Formula & Symmetry & Case & Theory & Remark & Result \\
\hline
CdAl$_{4}$Sb$_{4}$S & R3m, rhombohedral & - & r2SCAN and r2SCAN+rVV10 & signs depend on the cell's orientation & electro-optic tensor element r$_{33}$ 1.70 pm/V; electro-optic tensor element r$_{22}$ -1.62 pm/V; electro-optic tensor element r$_{13}$ -1.48 pm/V; electro-optic tensor element r$_{51}$ -1.48 pm/V \\
CaAg$_{2}$V$_{4}$O$_{12}$ & P4/nbm, tetragonal & negative charge carriers (e⁻) & r2SCAN + spin-orbit coupling & The electrons are so heavy that they may hop rather than move in bands, which the calculation assumes & Seebeck coefficient at 300 K and a carrier concentration of 1e+18 cm⁻³ -723 μV K⁻¹; Seebeck coefficient at 300 K and a carrier concentration of 1e+19 cm⁻³ -524 μV K⁻¹; Seebeck coefficient at 300 K and a carrier concentration of 1e+20 cm⁻³ -326 μV K⁻¹; Seebeck coefficient at 300 K and a carrier concentration of 1e+21 cm⁻³ -128 μV K⁻¹ \\